Calculated properties

orthorhombic Ca₃SbAs in No. 59 by r2SCAN+rVV10 => shear modulus 27 GPa, Young's modulus 67 GPa
Eu2AuPb in P4/mmm, neutral Au vacancy by DFT (r2SCAN) => change of the net moment by a vacancy 0.21 μB
monoclinic magnesium chromate in No. 12 by hybrid DFT (HSE06) => formation energy -1.94 eV/atom; vs expt.: MgCrO4 (phase not stated): formation enthalpy = -321.1 kcal/mol (298 K)
trigonal Zr₁₆B in No. 164, nonmagnetic calculation by DFT (r2SCAN) => density 6.31 g/cm³, cohesive energy 5.75 eV/atom, states at Fermi level 0.676 per eV per atom
AlPO4 in Cmcm by hybrid DFT (HSE06) => calculated least direct gap 7.42 eV
Ba24Zr5WO36 in P-3 by DFT (r2SCAN) => density 6.20 g/cm³, energy above competing phases 67 meV/atom, cohesive energy 5.87 eV/atom
orthorhombic Sc₂GeP in No. 63 by hybrid DFT (HSE06) => calculated band gap 0.00 eV
Tc2Si in I4/mmm by DFT (r2SCAN) => mean energy of a set of vacancies 1.78 eV
monoclinic SbAs₃Te₆ in No. 11, (2 0 3̄) facet by r2SCAN+rVV10 => surface energy 0.23 J/m2
orthorhombic Ge₂Te₂Se in No. 36, (1 5 0) facet by r2SCAN+rVV10 => work function 5.07 eV
tetragonal ScHf₄N₄ in No. 87 by RPBE => adsorption energy of H by RPBE -0.294 eV
K4UO5 in P-1, (01-1) surface by DFT (r2SCAN) => surface energy 0.44 J/m2
monoclinic AlAs₃O₆ in No. 9 by r2SCAN+rVV10 => density 3.95 g/cm³, energy above competing phases 130 meV/atom, cohesive energy 4.69 eV/atom
rhombohedral ordered Hg₀.₂Cd₀.₈Te in No. 160 by DFT (r2SCAN) => electronic permittivity by r2SCAN 8.69
monoclinic La₃NiPt in No. 11 by DFT (r2SCAN) (remark: the magnetic order is undecided) => largest atomic moment 0.06 μB, magnetisation 0.01 T, size of the spin polarisation at Fermi level 13 %, lead of parallel spins over the best other order 2 meV per magnetic atom
orthorhombic ScNiB₂ in No. 62, (1 1 1) facet, nonmagnetic calculation by DFT (r2SCAN) => work function 3.82 eV
C14 Laves phase ZrRu₂ by DFT (r2SCAN) => shear modulus 67 GPa, Young's modulus 185 GPa
alpha-ThSi2-type lanthanum digermanide, (1 0 5) facet by RPBE => adsorption energy of H by RPBE 0.09 eV
monoclinic Hf₅O₂ in No. 15 by RPBE => adsorption energy of H by RPBE -0.95 eV
trigonal HfSeS in No. 156 by DD-r2SCANH with spin-orbit coupling => calculated band gap 1.47 eV
SmCoGe in Pnma by DFT (r2SCAN) => shear modulus 51 GPa, Young's modulus 122 GPa
rhombohedral Mo₃C₂ in No. 167, S interstitial (Sᵢ) by DFT (r2SCAN) => binding energy of one added S atom -2.06 eV, volume that one added S atom takes up 11.1 Å³, change of the cell's net moment with one S atom added 0.00 μB
AgCd2AlSe4 in Pmn21 by derived from HSE06+D3, and from the study of doping limits (r2SCAN, against HSE06's band edges) => span between the two doping limits 1.17 eV
triclinic Ti₁₆Sn₃WO₄₀ in No. 1 by DFT (r2SCAN) => shear modulus 102 GPa, Young's modulus 263 GPa